We ran SevenNet-0 (machine-learned potential) on rhombohedral Zn5MgO6 (No. 146) and found that its VRH shear modulus G is 40.49 GPa, its Hill-averaged Young's modulus is 110.1 GPa, its stiffness matrix element C11 is 186.6 GPa, its stiffness matrix element C12 is 111.2 GPa, its stiffness matrix element C13 is 94.84 GPa and its stiffness matrix element C33 is 200.7 GPa.